According to r2SCAN+rVV10 with HSE06 band edges, the molybdenum trioxide (100) (Pnma)/Ba2ZrO4 (001) (I4/mmm) interface has a valence offset (film less substrate) of -1.67 eV and a conduction offset (film less substrate) of -3.08 eV.

According to r2SCAN+rVV10 with HSE06 band edges, R-3m B6As(10-11) on Fm-3m MgO(100) has a valence offset (film less substrate) of -0.624 eV and a conduction offset (film less substrate) of -3.93 eV.

According to r2SCAN+rVV10 with HSE06 band edges, the sodium fluoride (100) (Fm-3m)/AlInN2 (010) (Pmc21) [wurtzite (10-10)] interface has a valence offset (film less substrate) of -4.21 eV and a conduction offset (film less substrate) of 2.11 eV.

At the r2SCAN+rVV10 with HSE06 band edges level, the disilicon dinitride oxide (100) (Cmc21)/tin dioxide (100) (P42/mnm) interface, coincidence cell 3 shows a valence offset (film less substrate) of 1.52 eV and a conduction offset (film less substrate) of 5.32 eV.

At the r2SCAN+rVV10 with HSE06 band edges level, the germanium selenide (100) (Pnma)/Cu2CdGeTe4 (110) (I-42m) interface shows a valence offset (film less substrate) of -0.232 eV and a conduction offset (film less substrate) of 0.574 eV.

At the r2SCAN+rVV10 with HSE06 band edges level, the carbon (111) (Fd-3m)/calcium cyanamide (01-12) (R-3m) interface, coincidence cell 2 shows a valence offset (film less substrate) of -0.148 eV and a conduction offset (film less substrate) of 0.303 eV.

According to r2SCAN+rVV10 with HSE06 band edges, the magnesium silicon arsenide (101) (I-42d)/gallium arsenide (110) (F-43m) interface has a valence offset (film less substrate) of -0.0395 eV and a conduction offset (film less substrate) of 0.411 eV.

At the r2SCAN+rVV10 with HSE06 band edges level, the Ba2PCl (10-14) (R-3m)/BaHfN2 (001) (P4/nmm) interface shows a valence offset (film less substrate) of -0.324 eV and a conduction offset (film less substrate) of -0.651 eV.

According to r2SCAN+rVV10 with HSE06 band edges, the praseodymium scandate (001) (Pnma)/germanium (110) (Fd-3m) interface, coincidence cell 2 (remark: 4f levels left out) has a valence offset (film less substrate) of -3.71 eV and a conduction offset (film less substrate) of 1.69 eV.

At the r2SCAN+rVV10 with HSE06 band edges level, the InGaN2 (010) (Pmc21) [wurtzite (10-10)]/zinc hexafluorostannate (01-12) (R-3) interface shows a valence offset (film less substrate) of 3.25 eV and a conduction offset (film less substrate) of -1.49 eV.

According to r2SCAN+rVV10 with HSE06 band edges, P63/mmc K3P(10-10) on R3m BaTiO3(11-20) has a valence offset (film less substrate) of 3.08 eV and a conduction offset (film less substrate) of 0.289 eV.

According to r2SCAN+rVV10 with HSE06 band edges, the NiSi3P4 (100) (I-42m)/Rb2PtS2 (001) (Immm) interface has a valence offset (film less substrate) of 0.120 eV and a conduction offset (film less substrate) of -1.38 eV.